* AlAs (aluminum arsenide) (space group F4̄3m), Be_Al at the Al core of the 90° Shockley partial dislocation, Burgers vector 1/6⟨112⟩, line along ⟨110⟩, glide plane (111), core structure: glide set, with the double-period reconstruction, one defect per 16.1 Å of line: HSE06 on r2SCAN geometries (remark: the same calculation in r2SCAN missed its lab check in Si; includes the potential of a charged line, which depends on the cell) binding energy to the dislocation (positive if they attract, Fermi level at mid-gap, charge +1 at the core and -1 in the bulk) 0.82 eV, binding energy to the dislocation (positive if they attract, charge -1) -0.26 eV
* adsorbate-free AlSb(110), reaction As4(g) → As4* (adsorption of a growth species), 1.61 nm² simulation cell: r2SCAN+rVV10 (remark: not checked against measurements) adsorption energy (negative if bound) -0.93 eV
* V_O + N near the interface of a-Hf₀.₅Zr₀.₅O₂ on a-SiO₂, 1.2 Å from interface 1 on the amorphous Hf₀.₅Zr₀.₅O₂ side: TASK (remark: one site in one model; the passivant doesn't stay bonded at the defect; the defect moves or rebonds away from this site; includes a wider rearrangement of the stack; an unsure charge correction; the same calculation in HSE06 missed its lab check) transition level above valence band of amorphous Hf0.5Zr0.5O2 (+5/+4) 0.90 eV
* SiH₂F₂ + BH₃ → SiH₃F + BH₂F (gas-phase ligand exchange): CCSD(T)//ωB97X-D3(BJ) (remark: not checked against measurements) reaction enthalpy at 298 K 5.7 kJ/mol
* CH₂CCHCCH(ads) → CH₂CCHCC(ads) + H(ads) on Al-terminated NiAl(100): RPBE//rev-vdW-DF2 activation barrier from the adsorbed reactant 1.45 eV, energy of the transition state relative to the gas-phase reactant -1.90 eV
* clean (100)-oriented TiN surface, Cl atom (in Cl2Ti; bonded to Ti, and to Ti of the surface; one of 2 alike) of the adsorbed product of the step TiCl3* → TiCl2* + Cl* (earlier: TiCl4 dissociates at its bond to Cl), coverage 0.86 × 10¹⁴ cm⁻²: PBEsol ΔSCF on r2SCAN+rVV10 geometries (remark: its lab check passed, but had no case like this; the product may have lower forms) core-level Cl 2p3/2 binding energy (from the Fermi level, calibrated to one measured line) 199.37 eV
* cubic yttria, Sc_Y center, charge +1, spin 1/2, on the Y site with 6 O at a mean 2.28 Å, about C1 symmetry, nucleus: Sc with 6 O at 2.07 to 2.29 Å, part of the defect, 2.29 Å from the atom with the most spin: PBEsol on HSE06 geometries (remark: not checked against measurements) quadrupole coupling eQVzz/h of ⁴⁵Sc -21.8 MHz
* amorphous In-Ga oxide (In:Ga = 1:5), Ga atom (bonded to 4 O at 1.84 to 1.89 Å) (the highest in coupling of 3 such), defect-free, quenched sample 3: r2SCAN with semicore states (remark: such values missed their lab check; a learned potential made the glass) quadrupole coupling C_Q of ⁷¹Ga 14.2 MHz
* m-zirconium dioxide, Nb_Zr-Hᵢ pair, charge +1, spin 1/2, about C1 symmetry, nucleus: O with 1 Nb at 2.08 Å and 3 Zr at 2.17 to 2.27 Å, 2.08 Å from the atom with the most spin: r2SCAN on HSE06 geometries quadrupole coupling eQVzz/h of ¹⁷O -1.38 MHz, net spin on the atom (in its Voronoi cell) 0.050 electrons
* (2×2) reconstruction of clean InAs(111)B, reaction PH3(g) → PH2* + H* (dissociative adsorption) at two atoms of one trimer (bare As and bare As), 1.92 nm² simulation cell: HSE06-D3(BJ)//r2SCAN+rVV10 (remark: r2SCAN+rVV10 missed its lab check on barriers) activation barrier (from the adsorbed state) 2.35 eV, transition-state energy (relative to the separated reactants) 1.89 eV, overall barrier (largest rise from any state to a later one) 2.35 eV
* the reaction Rh(cod)(Cp)* → Rh(cod)* + (Cp)* on Rh(211) precovered with 7.3 CO per nm², 1.78 nm² cell, cod: 1,5-cyclooctadiene: harmonic transition-state theory on r2SCAN+rVV10//rev-vdW-DF2 (remark: the same calculation in rev-vdW-DF2 missed its lab check on clean surfaces' barriers; an adsorbate's ring lies on the surface, and has nearly left its metal; the slab's lower magnetic state isn't used; may be too fast, as any rise to the separated fragments isn't counted) log10 of the forward rate constant in s⁻¹ (200 °C) 11.4, log10 of the forward rate constant in s⁻¹ (300 °C) 11.6, log10 of the forward rate constant in s⁻¹ (400 °C) 11.7
* Ru (ruthenium) (space group P6₃/mmc), ordered alloy with Ag substituting for 1 of 16 Ru atoms, Ru₁₅Ag (P6̄m2), uncharged cell: DFT (r2SCAN) (remark: good to about 1 Å³) volume change per Ag atom (from the pure host) 3.1 Å³
* O-site C with added H close to the a-Al₂O₃/a-In₃GaZn₂O₈ interface, 5.3 Å from interface 1 on the amorphous In₃GaZn₂O₈ side: hybrid DFT (HSE06) (remark: one site in one model; its depth differs with its charge) net spin moment (charge state +4) 1 μB, largest Hirshfeld spin of one atom, on C (charge state +4) 0.30 μB
* Mo(CH2CHCH2)Cp(CO)2 adsorbed on Mo(321) precovered with 10.8 NH per nm², periodic surface cell of 1.67 square nanometres: RPBE//rev-vdW-DF2 (remark: the same calculation in rev-vdW-DF2 missed its lab check on clean surfaces; an adsorbed state may be short-lived; it may split as it lands) adsorption energy (negative if bound) 0.24 eV
* low-cristobalite SiO₂(101) with 4.9 single silanol groups per square nanometre, reaction O-Ni(iPr-amd)* + H2O + H2O → O-Ni(OH)* + HiPr-amd + H2O (co-reactant's ligand exchange; following O-H* + Ni(iPr-amd)2 → O-Ni(iPr-amd)* + HiPr-amd; the grafted Ni is bonded to one O and one OH of the surface; iPr-amd = N,N'-diisopropylacetamidinato), 1.63 nm² simulation cell: r2SCAN+rVV10 (remark: the reference surface isn't in its lowest form; the reference surface relaxed to a lower form) length of the new Ni-O bond in the product 1.79 Å
* NiSi₂ (nickel disilicide) (space group Fm3̄m), Agᵢ migration: DFT (r2SCAN) Bader charge of Ag (in the lowest state) -0.20 e, magnetic moment of Ag (in the lowest state) 0 μB, relaxation volume (in the lowest state) 20.4 Å³, shortest Ag-Si distance (in the lowest state) 2.48 Å, shortest Ag-Ni distance (in the lowest state) 2.53 Å
* reaction Si2Cl6* → 2 SiCl3* on Si-terminated tetragonal MoSi2(112) precovered with 16.9 Si per nm², periodic surface cell of 1.24 square nanometres: harmonic transition-state theory on r2SCAN+rVV10//rev-vdW-DF2 (remark: the same calculation in rev-vdW-DF2 missed its lab check on clean surfaces' barriers; the layer has a lower arrangement that the search missed; the surface itself rearranges; counts from the reactant's rearranged layer; a lower path, on which other bonds change too, may exist; DFT didn't follow the whole path; may be too fast, as any rise to the separated fragments isn't counted) log10 of the reaction probability per collision from the gas (300 °C) -6.7
* aqueous reaction of OH⁻ and N(CH₃)₄⁺ with Si(NHSiH₃)(NH₂)₂-NHSiH₃ (a model cluster for Si3N4) that breaks the Si–N bond, 3 more waters included explicitly, 1 mol dm⁻³ etchant with its components already associated, proceeds associatively: ωB97M-V/C-PCM//B3LYP-D4 (remark: this method missed its lab check) Gibbs energy of the product complex relative to the separated reactants (25 °C) -32.0 kJ/mol
* IrO₂ (iridium oxide) (space group P4₂/mnm), I at a vacancy trap on the Ir sublattice, I uptake from HI with H₂ evolution, at a site bordered by 6 O, counting the cost of creating the vacancy by moving one Ir to its elemental phase: RPBE on rescaled r2SCAN geometries (remark: not checked against measurements) solution energy (without zero-point energy) 3.83 eV, solution energy (with zero-point energy from r2SCAN) 3.86 eV
* PtAl2 (space group Fm-3m), fluorite-type structure, under a constant hydrostatic pressure of 8 GPa, in tension along [111], other stresses relaxed, stress and strain counted from the hydrostatic state: DFT (r2SCAN) (remark: past the first instability in r2SCAN) true tensile stress (at 22.5% tensile strain) 19.8 GPa, true tensile stress (at 25% tensile strain) 21.6 GPa, true tensile stress (at 27.5% tensile strain) 23.0 GPa, true tensile stress (at 30% tensile strain) 24.0 GPa, true tensile stress (at 32.5% tensile strain) 24.7 GPa, true tensile stress (at 35% tensile strain) 24.6 GPa
* β-gallium(III) oxide, Hf_Ga-v_Ga pair, Ga sites with 4 O ligands, mean bond length 1.84 Å, and 4 O ligands, mean bond length 1.84 Å, net spin moment 1 μB when the charge is -1 and 0 μB when it is -2, metastable geometry at charge -2: DFT (r2SCAN) (remark: it has rearranged away from the named sites; one charge is never the lowest (negative U); this method missed its lab check) transition level above valence band (-1/-2) 1.33 eV, transition level below conduction band (-1/-2) 1.69 eV
* O-site N with added F close to the a-Al₂O₃/a-InGaZnO₄ interface, 6.5 Å from interface 1 on the amorphous InGaZnO₄ side: DFT (r2SCAN) (remark: one site in one model; includes a wider rearrangement of the stack; its depth differs with its charge; an unsure charge correction; not checked against measurements) binding energy (positive if bound) relative to a free F atom (charge +4 before and after) 4.66 eV
* H-covered AlN(0001̄), neutral Sb atom on N's site, 3/4 of top-layer atoms capped by H, 1.00 nm² supercell: r2SCAN+rVV10 (remark: includes a rearrangement of the surface; its k-points omit Γ, so the gap may be too wide) highest occupied level of the slab (with Sb in the third atomic layer, relative to vacuum) -3.27 eV, lowest unoccupied level of the slab (with Sb in the third atomic layer, relative to vacuum) -0.87 eV, highest occupied level of the slab (with Sb in the fifth atomic layer, relative to vacuum) -2.66 eV, lowest unoccupied level of the slab (with Sb in the fifth atomic layer, relative to vacuum) -0.66 eV
* amorphous In-Ga mixed oxide with a molar In-to-Ga ratio of 3:1, In atom (neighbours O at 2.07, 2.10, 2.13, 2.22 and 2.23 Å; nearest metal Ga at 2.89 Å; 2.35 Å from the defect) at an O vacancy (charge +1; the missing O was bonded to 2 In and 1 Ga; nearest metals Ga at 1.7 Å, In at 2.3 Å, In at 2.4 Å, In at 3.1 Å and Ga at 3.5 Å): LAK on r2SCAN geometries (remark: not checked against measurements; a learned potential made the glass; the isotropic part lacks core polarization; this form is never the stable one in HSE06) isotropic ¹¹⁵In hyperfine coupling 58.0 MHz, principal ¹¹⁵In hyperfine value (smallest in size) 44.0 MHz, principal ¹¹⁵In hyperfine value (middle in size) 46.0 MHz, principal ¹¹⁵In hyperfine value (largest in size) 83.0 MHz
* dangling bond on Si bonded to two C and one O, near the interface between SiO₂ and the underlying 3C-SiC(001), 0.8 Å into the 3C-SiC from interface 1, total charge 0, reaction: Si• + H2 → Si-H + H: RPBE + transition-state theory with a kT/h prefactor (remark: one path at one site in one model; the reactants have a lower arrangement; no saddle lies above both ends; the same calculation in HSE06 missed its lab check) log10 of the zero-point-corrected forward rate per second (at 125 °C) 3.8, log10 of the zero-point-corrected forward rate per second (at 400 °C) 7.7
* SiO₂ on (110)-oriented Si, interstitial H (charge -1; 1.1 Å into the amorphous SiO2 from the interface; nearest its centre are H at 0.0 Å, Si at 1.5 Å and O at 2.4 Å) in a stack: PBEsol on HSE06 geometries (remark: atoms' shifts narrowly missed their lab check; one small model of the interface) initial-state Si 2p binding-energy shift caused by the defect (one atom 1.5 Å from the defect's centre) -0.75 eV, initial-state O 1s binding-energy shift caused by the defect (one atom 2.4 Å from the defect's centre) -0.53 eV, initial-state O 1s binding-energy shift caused by the defect (mean over 2 atoms 2.9 Å from the defect's centre) -0.43 eV, initial-state Si 2p binding-energy shift caused by the defect (one atom 2.9 Å from the defect's centre, the lower in value of 2 sorts there) -0.52 eV, initial-state Si 2p binding-energy shift caused by the defect (one atom 2.9 Å from the defect's centre, the higher in value of 2 sorts there) -0.43 eV, initial-state O 1s binding-energy shift caused by the defect (one atom 3.1 Å from the defect's centre) -0.16 eV
* decomposition of SiH₂I₂* to SiHI₂* + H* over silicon-terminated Mo₃Si(110) with preadsorbed chlorine (8.9 atoms/nm²), periodic surface cell of 1.35 square nanometres: harmonic transition-state theory on rev-vdW-DF2 (remark: this method missed its lab check on clean surfaces' barriers; it may split as it lands; the barrier may be too high, as the path starts above the reactants' lowest state; the surface itself rearranges; the layer rearranges into a higher form than its reference, and a lower one may exist) log10 of the forward rate constant in s⁻¹ (200 °C) -13.8, log10 of the forward rate constant in s⁻¹ (300 °C) -9.4, log10 of the forward rate constant in s⁻¹ (400 °C) -6.2
* RuSi (ruthenium monosilicide) (space group Pm3̄m), relaxed [111] tensile loading at a fixed hydrostatic pressure of −2 GPa, stress and strain measured from equilibrium at that pressure: DFT (r2SCAN) (remark: past the first instability in r2SCAN) shortest Ru-Si distance (among the unstrained crystal's neighbours, at the highest stress) 2.48 Å, longest Ru-Si distance (among the unstrained crystal's neighbours, at the highest stress) 3.10 Å, shortest Ru-Ru distance (among the unstrained crystal's neighbours, at the highest stress) 3.05 Å, longest Ru-Ru distance (among the unstrained crystal's neighbours, at the highest stress) 3.05 Å, shortest Si-Si distance (among the unstrained crystal's neighbours, at the highest stress) 3.05 Å, longest Si-Si distance (among the unstrained crystal's neighbours, at the highest stress) 3.05 Å
* amorphous In-Zn oxide (In:Zn = 1:2), In atom (bonded to 5 O; 2.29 Å from the defect) at an O vacancy (charge 0; the missing O was bonded to 2 In and 2 Zn; nearest metals Zn at 2.1 Å, Zn at 2.2 Å, In at 2.3 Å, In at 2.6 Å and Zn at 3.3 Å): HSE06 on r2SCAN geometries (remark: such values missed their lab check, which had only other elements; a learned potential made the glass) quadrupole coupling C_Q of ¹¹⁵In -294 MHz
* amorphous InGaZnO₄ surface model (OH coverage = 6.9 nm⁻²), band of the torsion of CH3 bonded to C (mixed with the skeletal bend at N bonded to two C and Si; one mode per cell) at the reacting site before the step O-H* + O-SiH2(NEt2)* → (O)2SiH2* + HNEt2 (earlier: SiH2(NEt2)2 binds at O-H and loses NEt2 as HNEt2), slab model with a cell area of 1.2 nm²: r2SCAN+rVV10 (remark: one small patch, and a learned potential made the glass) share of the named motion in the band 38 %
* RhAl (rhodium aluminide) (space group Pm3̄m), S at a vacancy trap on the Al sublattice, S with 8 Rh and 5 Al neighbors, including Al vacancy formation, chemical potentials from gaseous S₂ for S and the pure element for Al: PBEsol on rescaled r2SCAN geometries (remark: not checked against measurements) solution energy (without zero-point energy) 2.87 eV, solution energy (with zero-point energy from r2SCAN) 2.89 eV
* (111)-oriented CoSi₂ with a bare surface ending in the atomic planes Si, Co, Si, Cl atom (bonded to Mo) of intact adsorbed MoCl5, coverage 0.91 × 10¹⁴ cm⁻²: PBEsol ΔSCF on r2SCAN+rVV10 geometries (remark: not checked against measurements; at best metastable, as a reacted form is lower; a charge-transfer final state, so the main line may lie higher) core-level Cl 2p3/2 binding-energy shift (relative to Cl bonded to H in gaseous HCl, after adding the adsorbate-free surface's work function) -4.83 eV